Calculated properties

crystal; space group; system; functional; surface energy γ [J/m²]
intermetallic Ba2Sr6Au; Fm-3m, #225; (1 1 1) surface, film thickness 14.1 Å; r2SCAN+SOC; 0.33